DFT results

Calculations on a neutral C vacancy (site 3 of 4) in MoSi3C4 (P3m1) (32-atom cell) with LAK yield a near-Fermi-level density of states (DOS, window half-width ≈ 0.4 eV) of 0.319 states/eV per atom. With PBE+D3(BJ), we obtain for YTaSe6 (Pm) a near-Fermi-level density of states (DOS, window half-width ≈ 0.4 eV) of 0.269 states/eV per atom. With DFT-r2SCAN, we obtain for B20 NiSi (P213) a near-Fermi-level density of states (DOS, window half-width ≈ 0.4 eV) of 0.330 states/eV per atom. Calculations on In_Ge (next to 2 Ge and 8 Mo) in tetragonal Mo5Ge3 (I4/mcm) (x_In = 8.33%) with DFT-r2SCAN yield a near-Fermi-level density of states (DOS, window half-width ≈ 0.4 eV) of 0.580 states/eV per atom. With DFT (LDA), we obtain for Cd substituting for In (next to 3 As and 3 P) in In3P2As (P-3m1) (16.7% Cd) a near-Fermi-level density of states (DOS, window half-width ≈ 0.4 eV) of 0.491 states/eV per atom. Calculations on a neutral S interstitial in TaWS2Se2 (P3m1) (24-atom cell) with rev-vdW-DF2 yield a near-Fermi-level density of states (DOS, window half-width ≈ 0.4 eV) of 0.300 states/eV per atom. With SCAN, we obtain for lacunar spinel Ta4GaSe8 (remark: doubtful) a near-Fermi-level density of states (DOS, window half-width ≈ 0.4 eV) of 0.387 states/eV per atom. Calculations on orthorhombic Ru2PSb (Pmn21) with r²SCAN+D3(BJ) yield a near-Fermi-level density of states (DOS, window half-width ≈ 0.4 eV) of 0.522 states/eV per atom. With DFT-PBEsol, we obtain for a neutral Fe vacancy (site 2 of 3) in InFe3O6 (R3) (40-atom cell) a near-Fermi-level density of states (DOS, window half-width ≈ 0.4 eV) of 0.601 states/eV per atom, a spin polarisation of the electronic states near the Fermi level of -62.91 %, a total spin magnetic moment of the cell of 26.05 Bohr magnetons and a maximum site-projected spin moment of 3.492 Bohr magnetons. Calculations on hexagonal MoNbS4 (P-6m2) with DFT-PBEsol yield a near-Fermi-level density of states (DOS, window half-width ≈ 0.4 eV) of 0.361 states/eV per atom. With WC, we obtain for monoclinic Sn4CuAu3 (P2/m) a near-Fermi-level density of states (DOS, window half-width ≈ 0.4 eV) of 0.343 states/eV per atom. With DFT-r2SCAN, we obtain for L10 NiCu (P4/mmm) (remark: doubtful) a near-Fermi-level density of states (DOS, window half-width ≈ 0.4 eV) of 1.051 states/eV per atom.